Simulation summary

We ran Meep, on r2SCAN on cubic BiCY3 [Pm-3m, #221] and found that its ER of the wire-grid polarizer (WGP) at 365 nm is 24.0 dB and its wire grid polarizer transmission (365 nm) is 67 %. When InGa3Sb4 [P-43m] is calculated with Meep, on r2SCAN+rVV10 with the gap of HSE06, the ER of the wire-grid polarizer (WGP) at 365 nm is 37.9 dB and the wire grid polarizer transmission (365 nm) is 59 %. We ran Meep, on r2SCAN on hexagonal Ho3Sn3Zr2 [P63/mcm, #193] and found that its ER of the wire-grid polarizer (WGP) at 365 nm is 25.7 dB and its wire grid polarizer transmission (365 nm) is 65 %. We ran Meep, on r2SCAN on tetragonal AlCoFe6 [P4/mmm, #123] and found that its ER of the wire-grid polarizer (WGP) at 365 nm is 29.9 dB and its wire grid polarizer transmission (365 nm) is 67 %. When cubic Co2GaNb [F-43m, #216] is calculated with Meep, on r2SCAN, the ER of the wire-grid polarizer (WGP) at 365 nm is 33.0 dB and the wire grid polarizer transmission (365 nm) is 66 %. When triclinic Fe4O9Ti2 [P1, #1] is calculated with Meep, on r2SCAN+U with the gap of HSE06, the ER of the wire-grid polarizer (WGP) at 365 nm is 5.8 dB and the wire grid polarizer transmission (365 nm) is 86 %. We ran Meep, on r2SCAN+rVV10 on tetragonal IrMnO4 [I41md, #109] (gap: own, wavelength: 365, period: 100, width: 30, height: 150) and found that its ER of the wire-grid polarizer (WGP) at 365 nm is 14.5 dB and its wire grid polarizer transmission (365 nm) is 71 %. We ran Meep, on r2SCAN on orthorhombic CrNi2Se4 [Imma, #74] and found that its ER of the wire-grid polarizer (WGP) at 365 nm is 19.9 dB and its wire grid polarizer transmission (365 nm) is 65 %. When hexagonal GaN3Zr4 [P63/mmc, #194] is calculated with Meep, on r2SCAN, the ER of the wire-grid polarizer (WGP) at 365 nm is 17.1 dB and the wire grid polarizer transmission (365 nm) is 61 %. We ran Meep, on r2SCAN+U with the gap of HSE06 on monoclinic HfO6V2 [C2/m, #12] and found that its ER of the wire-grid polarizer (WGP) at 365 nm is 2.2 dB and its wire grid polarizer transmission (365 nm) is 90 %. When monoclinic AuCuSe3 [C2/c, #15] is calculated with Meep, on r2SCAN, the ER of the wire-grid polarizer (WGP) at 365 nm is 16.0 dB and the wire grid polarizer transmission (365 nm) is 70 %. We ran Meep, on r2SCAN+rVV10 on La6Ge2AsTe3 [C2/m] and found that its ER of the wire-grid polarizer (WGP) at 365 nm is 18.9 dB and its wire grid polarizer transmission (365 nm) is 69 %. When Co2Ge [Pnma] is calculated with Meep, on r2SCAN, the ER of the wire-grid polarizer (WGP) at 365 nm is 22.2 dB and the wire grid polarizer transmission (365 nm) is 65 %. We ran Meep, on r2SCAN on hexagonal Nb3S6Ti [P6322, #182] and found that its ER of the wire-grid polarizer (WGP) at 365 nm is 25.6 dB and its wire grid polarizer transmission (365 nm) is 67 %. We ran Meep, on r2SCAN on hexagonal HfTe [P-6m2, #187] and found that its ER of the wire-grid polarizer (WGP) at 365 nm is 26.4 dB and its wire grid polarizer transmission (365 nm) is 66 %. When rhombohedral C3NNb2Zr2 [R-3m, #166] is calculated with Meep, on r2SCAN, the ER of the wire-grid polarizer (WGP) at 365 nm is 20.8 dB and the wire grid polarizer transmission (365 nm) is 70 %. When orthorhombic B2Fe5 [Cmmm, #65] is calculated with Meep, on r2SCAN, the ER of the wire-grid polarizer (WGP) at 365 nm is 30.0 dB and the wire grid polarizer transmission (365 nm) is 66 %. We ran Meep, on r2SCAN on tetragonal Pd6SbSn [P4/mmm, #123] and found that its ER of the wire-grid polarizer (WGP) at 365 nm is 21.1 dB and its wire grid polarizer transmission (365 nm) is 64 %. We ran Meep, on r2SCAN on Ba3Cu4As4 [C2/m] and found that its ER of the wire-grid polarizer (WGP) at 365 nm is 21.2 dB and its wire grid polarizer transmission (365 nm) is 67 %. When Er2FeGe4 [Amm2] is calculated with Meep, on r2SCAN, the ER of the wire-grid polarizer (WGP) at 365 nm is 33.5 dB and the wire grid polarizer transmission (365 nm) is 65 %. We ran Meep, on r2SCAN on hexagonal B4HfTa [P6/mmm, #191] and found that its ER of the wire-grid polarizer (WGP) at 365 nm is 27.5 dB and its wire grid polarizer transmission (365 nm) is 65 %. When hexagonal AlFeY [P-62m, #189] is calculated with Meep, on r2SCAN, the ER of the wire-grid polarizer (WGP) at 365 nm is 26.4 dB and the wire grid polarizer transmission (365 nm) is 67 %. When La4Co2Sn5 [C2/m] is calculated with Meep, on r2SCAN, the ER of the wire-grid polarizer (WGP) at 365 nm is 29.5 dB and the wire grid polarizer transmission (365 nm) is 65 %. When full-Heusler GeMnNi2 (gap: HSE06, wavelength: 365, period: 100, width: 30, height: 150) is calculated with an index that was given by hand (remark: with an index that was given by hand), the ER of the wire-grid polarizer (WGP) at 365 nm is 30.5 dB, the wire grid polarizer transmission (365 nm) is 68 %, the film RI at 365 nm is 2.18 and the film extinction coefficient at 365 nm is 3.22. We ran Meep, on r2SCAN on orthorhombic AlCoFe2 [Immm, #71] and found that its ER of the wire-grid polarizer (WGP) at 365 nm is 26.9 dB and its wire grid polarizer transmission (365 nm) is 66 %. When monoclinic Ho5S7 [C2/m, #12] is calculated with Meep, on r2SCAN, the ER of the wire-grid polarizer (WGP) at 365 nm is 4.2 dB and the wire grid polarizer transmission (365 nm) is 89 %. When tetragonal As4Mo5 [I4/m, #87] is calculated with Meep, on r2SCAN, the ER of the wire-grid polarizer (WGP) at 365 nm is 39.1 dB and the wire grid polarizer transmission (365 nm) is 64 %. We ran Meep, on r2SCAN on Pr4BiTe3 [I4/mmm] and found that its ER of the wire-grid polarizer (WGP) at 365 nm is 16.7 dB and its wire grid polarizer transmission (365 nm) is 70 %. We ran Meep, on r2SCAN+U with the gap of HSE06 on orthorhombic O5SrV2 [Pmmn, #59] and found that its ER of the wire-grid polarizer (WGP) at 365 nm is 0.6 dB and its wire grid polarizer transmission (365 nm) is 95 %. When tetragonal PrSbTe [P4/nmm, #129] is calculated with Meep, on r2SCAN+rVV10, the ER of the wire-grid polarizer (WGP) at 365 nm is 29.9 dB and the wire grid polarizer transmission (365 nm) is 65 %. We ran Meep, on PBEsol on NdCu4Hg [F-43m] (gap: HSE06, wavelength: 365, period: 100, width: 30, height: 150) and found that its ER of the wire-grid polarizer (WGP) at 365 nm is 23.5 dB and its wire grid polarizer transmission (365 nm) is 65 %. We ran Meep, on r2SCAN on orthorhombic Sb2Sc3Se [Immm, #71] and found that its ER of the wire-grid polarizer (WGP) at 365 nm is 26.1 dB and its wire grid polarizer transmission (365 nm) is 65 %.